Q: What does SevenNet-0 (machine-learned potential) give for a neutral V_Ru center in GaRuZrSc (P4mm) (32-site supercell, all Δμ = 0 relative to the elemental phases)?
A: The defect formation energy is 1.83 eV.

Task: estimate the PET-OMat-S (machine-learned potential) result for a neutral V_Sb center in milotaite (PdSbSe) (24-site supercell, all Δμ = 0 relative to the elemental phases).
Answer: defect formation energy 1.52 eV

Task: estimate the DFT (r2SCAN) result for a neutral V_Ga center (5-fold site) in Ga₃NiSr (I4mm) (25-site supercell, all Δμ = 0 relative to the elemental phases).
Answer: defect formation energy 1.39 eV

Q: What does r2SCAN+D3(BJ) give for a neutral P_Si center in Nb₅Si₂P (Fmmm) (32-site supercell, all Δμ = 0 relative to the elemental phases)?
A: The defect formation energy is -0.47 eV.

Q: What does SCAN+rVV10 give for a neutral V_Hf center in ordered Hf₀.₅Zr₀.₅Ge (R3̄m) (52-site supercell, all Δμ = 0 relative to the elemental phases) (remark: doubtful: it includes the strain energy of another functional's geometry)?
A: The defect formation energy is 4.33 eV.

Task: estimate the DFT-PBEsol result for a neutral V_Pt center (site 1 of 4) in Pd₂Pt₉Ti (P4/mmm) (24-site supercell, all Δμ = 0 relative to the elemental phases).
Answer: defect formation energy 1.82 eV

Q: What does r2SCAN+SOC give for a neutral Ru_La center (4-fold site) in Ga₂Ru₃La₅ (I2₁3) (40-site supercell, all Δμ = 0 relative to the elemental phases) (remark: doubtful: it includes the strain energy of another functional's geometry)?
A: The defect formation energy is 2.06 eV.

Task: estimate the DFT-PBEsol result for a neutral Pt_Sc center in Pt₂RhSc (P4/mmm) (32-site supercell, all Δμ = 0 relative to the elemental phases).
Answer: defect formation energy 3.77 eV

Task: estimate the r2SCAN+D3(BJ)-ATM result for a neutral V_O center (next to 2 Mg and 2 Zn) in Zn₂CdMgO₄ (Pmm2) (32-site supercell, all Δμ = 0 relative to the elemental phases).
Answer: defect formation energy 5.19 eV

Task: estimate the DFT (r2SCAN) result for a neutral Au interstitial in Mg4AuSn (R-3m) (24-atom cell, from the pure elements).
Answer: defect formation energy -0.74 eV

Task: estimate the DFT-PBEsol result for a neutral Ba vacancy in BaZn3Ga (I4mm) (25-atom cell, from the pure elements).
Answer: defect formation energy 3.02 eV

Q: What does mBEEF give for a neutral Se vacancy (site 1 of 3) in Hf2Sn2S5Se3 (Pm) (24-atom cell, from the pure elements) (remark: doubtful: it includes the strain energy of another functional's geometry)?
A: The defect formation energy is 1.33 eV.

Task: estimate the DFT (LDA) result for a neutral Hᵢ center in BPSe₄ (I4̄) (30-site supercell, all Δμ = 0 relative to the elemental phases) (remark: doubtful: it includes the strain energy of another functional's geometry).
Answer: defect formation energy 0.62 eV

Q: What does DFT (r2SCAN) give for a neutral Cᵢ center in CoRu₃Sc₄ (I4/mmm) (32-site supercell, all Δμ = 0 relative to the elemental phases) (remark: doubtful)?
A: The defect formation energy is -0.14 eV.

Task: estimate the r2SCAN+D3(BJ) result for neutral antisite vanadium on the titanium sublattice (site 3 of 3) in VTi₃HfN₅ (Cm) (30-site supercell, all Δμ = 0 relative to the elemental phases).
Answer: defect formation energy 1.56 eV

Task: estimate the MACE-MPA-0 (machine-learned potential) result for a neutral V_Se center (site 7 of 8) in MoW₂NbSe₈ (Cm) (24-site supercell, all Δμ = 0 relative to the elemental phases) (remark: doubtful: it includes the strain energy of another functional's geometry).
Answer: defect formation energy 2.66 eV

Q: What does r2SCAN+D3(BJ) give for a neutral V_Ca center in Pt₄MgCa₂Ge₃ (C222) (30-site supercell, all Δμ = 0 relative to the elemental phases)?
A: The defect formation energy is 3.55 eV.

Q: What does hybrid DFT (HSE06) give for a neutral V_Ni center (site 1 of 3) in AgNi₄La₂P₃ (P4̄m2) (30-site supercell, all Δμ = 0 relative to the elemental phases) (remark: doubtful: it includes the strain energy of another functional's geometry)?
A: The defect formation energy is 0.77 eV.

Q: What does BEEF-vdW give for a neutral Sc_As center in SnSc₂As (R3̄m) (28-site supercell, all Δμ = 0 relative to the elemental phases)?
A: The defect formation energy is 5.44 eV.

Task: estimate the PET-OMAD-S (machine-learned potential) result for a neutral V_Te center (site 2 of 5) in La₂Te₅ (Cmcm) (supercell size: 28 atoms, chemical potential limit: La-rich) (remark: doubtful: it includes the strain energy of another functional's geometry).
Answer: defect formation energy 0.35 eV

Task: estimate the hybrid DFT (HSE06) result for a neutral V_Pt center in PtCo₂Y₅ (Fmmm) (32-site supercell, all Δμ = 0 relative to the elemental phases) (remark: doubtful: it includes the strain energy of another functional's geometry).
Answer: defect formation energy 4.01 eV

Q: What does MACE-MPA-0 (machine-learned potential) give for a neutral Te vacancy in PbTe2 (Pa-3) (24-atom cell, Pb-rich)?
A: The defect formation energy is 0.31 eV.

Task: estimate the r2SCAN+rVV10 result for a neutral Zn vacancy (site 1 of 3) in Zn3Al2O6 (R3m) (44-atom cell, from the pure elements) (remark: doubtful: it includes the strain energy of another functional's geometry).
Answer: defect formation energy 6.20 eV

Q: What does hybrid DFT (HSE06) give for a neutral Sc vacancy (12-fold site) in Sc2Pd2Ge3 (P21/m) (28-atom cell, from the pure elements) (remark: doubtful: it includes the strain energy of another functional's geometry)?
A: The defect formation energy is 3.25 eV.

Q: What does DFT-PBEsol give for a neutral I_In center in InNaK₂I₄ (P2/m) (32-site supercell, all Δμ = 0 relative to the elemental phases)?
A: The defect formation energy is 0.95 eV.

Task: estimate the hybrid DFT (HSE06) result for a neutral O vacancy (next to 1 Mo) in La3MoO6 (R-3) (40-atom cell, from the pure elements) (remark: not the ground state).
Answer: defect formation energy 6.01 eV

Task: estimate the r2SCAN+rVV10+SOC result for a neutral V_Hf center in ordered Hf₀.₅Ti₀.₅Rh₃ (P4/mmm) (32-site supercell, all Δμ = 0 relative to the elemental phases).
Answer: defect formation energy 5.62 eV

Task: estimate the r2SCAN+SOC result for a neutral Rh_Al center in Al₃RhNb₂ (P6₃/mmc) (36-site supercell, all Δμ = 0 relative to the elemental phases).
Answer: defect formation energy 0.46 eV

Q: What does DFT (r2SCAN) give for a neutral Y_Cu center in Zn₂Cu₄Y (I4/mmm) (28-site supercell, all Δμ = 0 relative to the elemental phases)?
A: The defect formation energy is 1.61 eV.

Q: What does DFT-PBEsol give for a neutral Ag vacancy (site 2 of 9) in Ag9Cu3Sn4 (Pm) (32-atom cell, from the pure elements)?
A: The defect formation energy is 0.51 eV.

Q: What does r2SCAN+rVV10 give for a neutral V_S center (site 1 of 4) in Cr₅KS₈ (C2/m) (28-site supercell, all Δμ = 0 relative to the elemental phases) (remark: not the ground state; doubtful: it includes the strain energy of another functional's geometry)?
A: The defect formation energy is 3.50 eV.

Task: estimate the r2SCAN+D4 result for a neutral V_Sb center (site 1 of 7) in Ga₆InSb₇ (P1) (28-site supercell, all Δμ = 0 relative to the elemental phases).
Answer: defect formation energy 2.94 eV